Computed values

DFT (PBEsol) run on Ti10TaNb in C2/m, +3.6% biaxial strain in the (001) plane, other dimensions held finished: D(E) averaged from about 0.4 eV below to about 0.4 eV above EF = 1.685 states/eV per atom, E_strained − E_unstrained = 33.27 meV per atom, mean in-plane stress σ∥ (positive = tensile) = 8.055 GPa
SevenNet-0+D3(BJ) (machine-learned potential) run on ordered Mg0.4Zn0.6Te in Imm2 finished: volume = 30.0 Å³ per atom
r2SCAN+rVV10 run on Sn2ZrS3Te3 in P3m1, +0.8% uniaxial strain along [11-20] finished: D(E) averaged from about 0.2 eV below to about 0.2 eV above EF = 0.197 states/eV per atom, E_strained − E_unstrained = 0.399 meV per atom, σ_uniaxial (tensile > 0) = 0.606 GPa
r2SCAN+D3(BJ) run on ordered MoPtS2.5Te1.5 in P3m1 finished: density = 7.481 g/cm3, average distance from each atom to its closest neighbor = 2.496 angstrom, a = 3.404 angstrom, lattice parameter c = 24.89 angstrom, d_avg (Pt site to first-shell neighbours) = 2.415 angstrom
r2SCAN meta-GGA run on Rb3SbF6 in R3, +2% biaxial strain in the (0001) plane, other dimensions held finished: E_strained − E_unstrained = 2.558 meV per atom, mean in-plane stress σ∥ (positive = tensile) = 1.345 GPa
vdW-DF run on Sc2S2Se in R3m finished: directional harmonic mean hole mass ⟨1/mh*⟩⁻¹ = 0.991 m_0
PBEsol+SOC run on Pu4CeCo3 in I4/mcm finished: D(E) averaged from about 0.4 eV below to about 0.4 eV above EF = 2.851 states/eV per atom, largest local magnetic moment (spin contribution) = 4.396 μB, maximum absolute local orbital moment = 1.954 μB
DFT (PBEsol) run on NiBa2O3F in P4/nmm finished: polycrystalline transverse sound velocity = 2.598 km s⁻¹, elastic-constant Debye temperature TD = 351.9 K
r2SCAN-L run on Sc4ZnC2Pb in P-6m2 finished: ΔHf = -0.59 eV atom⁻¹
HSEsol run on Ge3Cl4Br2 in P-3m1 finished: computed lowest direct bandgap = 3.204 eV
PET-OMAD-S (machine-learned potential) run on Al3MgZn4Rh4Ir4 in P-42m finished: ΔHf = -0.59 eV atom⁻¹
r2SCAN meta-GGA run on TiRbPO5 in Pna21, at 2.5 GPa (remark: doubtful) finished: effective mass of electrons = 2.23 m_0
rVV10 run on MnH2 (manganese hydride) in I4/mmm, at 10 GPa (remark: not the ground state) finished: computed VBM–CBM gap = 0.00 eV
r2SCAN meta-GGA run on C16H28CuN2O2 in C2/c (remark: doubtful: it includes the strain energy of another functional's geometry) finished: ΔHf = -0.22 eV atom⁻¹
DFT (PBEsol) run on CoMnCl3I in P1 (remark: not the ground state; doubtful) finished: directional harmonic mean hole mass ⟨1/mh*⟩⁻¹ = 5.939 m_0
SevenNet-0 (machine-learned potential) run on Zr2RuSi3 in P63/mmc finished: elastic stiffness constant C44 = 39.19 GPa, Poisson's ratio (Hill) = 0.373, polycrystalline P-wave velocity = 5.937 km s⁻¹, polycrystalline transverse sound velocity = 2.669 km s⁻¹, elastic-constant Debye temperature TD = 360.4 K